Simulation summary

According to r²SCAN, a Ga atom (bonded to 4 O; 3.34 Å from the defect) at interstitial H (charge +1; as a hydroxyl; nearest metals Ga at 2.4 Å, Ga at 2.4 Å, Ga at 2.8 Å, Ga at 3.0 Å and Ga at 3.3 Å) in amorphous-phase Ga2O3 (remark: such values missed their lab check; a learned potential made the glass) has a quadrupole coupling C_Q of ⁷¹Ga of 10.4 MHz and a field-gradient asymmetry η of 0.36.

According to LAK on r2SCAN geometries, a Ga atom (bonded to 4 O; 2.82 Å from the defect) at interstitial H (charge -1; as H on metal; nearest metals Zn at 1.6 Å, Ga at 1.8 Å, Ga at 2.7 Å, Ga at 2.8 Å and Ga at 2.8 Å) in gallium zinc oxide (amorphous, 5 Ga per 1 Zn) (remark: such values missed their lab check; a learned potential made the glass; usually not the lowest form at this charge) has a quadrupole coupling C_Q of ⁷¹Ga of 11.0 MHz.

According to HSE06 on r2SCAN geometries, a Ga atom (bonded to 4 O at 1.80 to 1.89 Å) (the lower in coupling of 2 such) in gallium zinc oxide (amorphous, 1 Ga per 5 Zn) (non-defective cell, melt-quench realization 3) (remark: such values missed their lab check; a learned potential made the glass) has a quadrupole coupling C_Q of ⁷¹Ga of -15.3 MHz.

At the HSE06 on r2SCAN geometries level, a Ga atom (with a share of the trapped electrons; neighbours O at 1.91, 1.93 and 2.00 Å; nearest metal Zn at 2.47 Å; 1.42 Å from the defect) at an O vacancy (charge 0; the missing O was bonded to 1 Ga and 3 Zn; nearest metals Ga at 1.4 Å, Zn at 2.0 Å, Zn at 2.4 Å, Zn at 2.5 Å and Ga at 3.4 Å) in gallium zinc oxide (amorphous, 1 Ga per 2 Zn) (remark: such values missed their lab check; a learned potential made the glass; includes a lasting rearrangement of the glass) shows a quadrupole coupling C_Q of ⁷¹Ga of -28.1 MHz and a field-gradient asymmetry η of 0.65.